Calculated properties

When NiHg (space group Pm-3m) is calculated with r2SCAN, the bulk modulus is 142 GPa. When Fe₂Rb₃Cs₄F₁₁ (space group #139) is calculated with r2SCAN+U, the E_form is -2.83 eV/atom. When Fe₄K₃S₈ (space group #5) is calculated with r2SCAN, the V/N is 26.2 Å3/atom. We ran r2SCAN on V₂SrBa₂O₈ (space group #166) and found that its net spin moment is 0.00 μB/atom. We ran r2SCAN on Rb₄O₆ (space group #161) and found that its net spin moment is 0.10 μB/atom. We ran r2SCAN on Li3MnSb2 (space group P42/nmc) and found that its E_form is -0.53 eV/atom. We ran r2SCAN on CrAsS (space group #198) and found that its computed smallest valence-to-conduction band separation at the same k-point is 1.67 eV. We ran PBE on IrNd₂LiO₆ (space group #14) (remark: 4f moments left out) and found that its net spin moment is 0.20 μB/atom. We ran r2SCAN on Co₂MnTmSi₂ (space group #31) (remark: 4f levels left out) and found that its computed band gap is 0.00 eV. When FeCrScSi₂ (space group #129) (double counting: fixed, kelvin: 600) is calculated with PBEsol+DMFT at 600 K with a fixed double counting, paramagnetic, the gap in the paramagnetic DMFT spectral function is 0.0 eV, the m*/m_band (DMFT) is 2.1, the Sommerfeld coefficient γ per formula unit from DMFT is 30.6 mJ/(mol K²), the local magnetic moment at long times in dynamical mean-field theory is 1.4 Bohr magnetons and the instantaneous local moment (DFT+DMFT) is 2.42 Bohr magnetons. We ran HSEsol on MgCuLaS₃ (space group #63) and found that its computed band gap is 2.01 eV. When NiMgBr₆ (space group #34) is calculated with HSE06, the computed band gap is 1.18 eV.